Computed values

- HgCdS2 (P-4m2, tetragonal): CHGNet 0.3.0+D3(BJ) (machine-learned potential) volume 25.6 Å³/atom
- AlSb2PTe5 (P3m1): DFT (LDA) volume 27.6 Å³/atom